DFT results

Compound; Space group; Case; Functional; Remark; Result
Al3Sc; Pm-3m; Pd randomly substituted for Al, 12.0 defects per 100 lattice sites, i.e. 16% of the Al sublattice; LDA on PBEsol geometries; -; density of states at the Fermi level 0.44 states/(eV atom)
Os; P63/mmc; free-standing 1.08 nm thick (0001) film, 5 atomic layers, with 7.7 H atoms/nm² adsorbed in an ordered layer on the top face; r2SCAN; -; density of states at the Fermi level (per atom of the conductor) 0.997 states/(eV atom)
NiSi2; Fm-3m; randomly placed Cu atoms on Si sites, 12.1 per 100 lattice sites, or 18% of the Si sites; LDA on PBEsol geometries; -; density of states at the Fermi level 0.31 states/(eV atom)
TaP; I41md; free-standing (001) slab, 1.14 nm thick,, 8 atomic planes, different top and bottom terminations (top: Ta), ordered array of 9 O adatoms per nm² on the upper surface; RPBE on rescaled r2SCAN geometries; -; density of states at the Fermi level (per atom of the conductor) 0.243 states/(eV atom)
amorphous Ru60Al15O25; -; melt-quenched; PBEsol; "its elements have begun to separate, so it may depend on the cell's size; a learned potential made the glass"; density of states at the Fermi level 0.66 states/(eV atom)
NbP; I41md; free-standing 0.67 nm thick (100) film, 4 atomic layers, with 2.6 O atoms/nm² adsorbed in an ordered layer on the top face; RPBE on rescaled r2SCAN geometries; functionals differ widely on its moments; density of states at the Fermi level (per atom of the conductor) 0.510 states/(eV atom)
OsSi; Pm-3m; free-standing 0.44 nm thick (100) film, 3 atomic layers, both faces Si-terminated; PBEsol + non-self-consistent spin-orbit coupling on rescaled r2SCAN geometries; -; density of states at the Fermi level 0.421 states/(eV atom)
OsAl; Pm-3m; free-standing (110) slab, 2.33 nm thick,, 11-layer slab; r2SCAN; -; density of states at the Fermi level 0.710 states/(eV atom)
W2N; I41/amd; unsupported nanowire of diameter 0.78 nm with its axis along [110], made, wire stoichiometry W16N8, 24 atoms in the 1D unit cell; r2SCAN; "partly reconstructed from the ideal cut; magnetic here, unlike the bulk, perhaps spuriously; functionals differ widely on its moments; its moments gain little, and may vanish with more k-points"; density of states at the Fermi level 0.368 states/(eV atom)
TiSi2; Cmcm; free-standing (110) slab, 1.82 nm thick,, 32 atomic layers, symmetric Si termination, as-cut d_12 = 0.40 Å to the subsurface Si layer; RPBE on rescaled r2SCAN geometries; -; density of states at the Fermi level 0.340 states/(eV atom)
ScAl; Pm-3m; free-standing 0.49 nm thick (111) film, 5 atomic layers, both faces Al-terminated; RPBE on rescaled r2SCAN geometries; "partly reconstructed from the ideal cut; functionals differ widely on its moments"; density of states at the Fermi level 1.16 states/(eV atom)
Cu3Al; Pmmn; free-standing 1.16 nm thick (010) film, with the a axis shorter than b, 9 atomic layers, both faces Al/Cu-terminated; r2SCAN; -; density of states at the Fermi level 0.267 states/(eV atom)
Mo; Im-3m; Ar randomly substituted for Mo, 3.0 defects per 100 lattice sites; LDA on PBEsol geometries; -; density of states at the Fermi level 0.60 states/(eV atom)
PtSi; Pnma; unsupported nanowire of diameter 0.98 nm with its axis along [100], made, wire stoichiometry Pt14Si14, 28 atoms in the 1D unit cell; PBEsol + non-self-consistent spin-orbit coupling on rescaled r2SCAN geometries; partly reconstructed from the ideal cut; density of states at the Fermi level 0.273 states/(eV atom)
Nb3Al; Pm-3n; free-standing (111) slab, 0.49 nm thick,, 7-layer slab, Al-terminated on both sides; RPBE on rescaled r2SCAN geometries; -; density of states at the Fermi level 1.00 states/(eV atom)
CoSi2; Fm-3m; Ir randomly substituted for Co, 2.9 defects per 100 lattice sites, i.e. 9% of the Co sublattice; LDA on PBEsol geometries; -; density of states at the Fermi level 0.32 states/(eV atom)
TaN; Fm-3m; free-standing (100) slab, 0.66 nm thick,, 3-layer slab; r2SCAN; -; density of states at the Fermi level 0.881 states/(eV atom)
Ir; Fm-3m; Cu randomly substituted for Ir, 12.0 defects per 100 lattice sites; LDA on PBEsol geometries; -; density of states at the Fermi level 0.95 states/(eV atom)
Ni2Al3; P-3m1; free-standing 1.4 nm thick (11-20) film, 7 atomic layers; RPBE on rescaled r2SCAN geometries; -; density of states at the Fermi level 0.412 states/(eV atom)
Rh; Fm-3m; Nb randomly substituted for Rh, 5.8 defects per 100 lattice sites; LDA on PBEsol geometries; -; density of states at the Fermi level 1.2 states/(eV atom)
RuAl; Pm-3m; randomly placed Mg atoms on Ru sites, 11.8 per 100 lattice sites, or 24% of the Ru sites; LDA on PBEsol geometries; -; density of states at the Fermi level 0.34 states/(eV atom)
NiAl; Pm-3m; Cl randomly substituted for Ni, 11.8 defects per 100 lattice sites, i.e. 24% of the Ni sublattice; PBEsol; "the lattice partly rebuilt itself on relaxing; a cell changed shape, which a film might not allow"; density of states at the Fermi level 0.33 states/(eV atom)
Nb; Im-3m; unsupported nanowire of diameter 2.05 nm with its axis along [100], made, 60-atom repeat unit; r2SCAN; -; density of states at the Fermi level 1.14 states/(eV atom)
non-crystalline Rh65Ti35; -; from a melt-quench simulation; LDA on PBEsol geometries; "one sample is partly crystalline; a learned potential made the glass"; density of states at the Fermi level 0.69 states/(eV atom)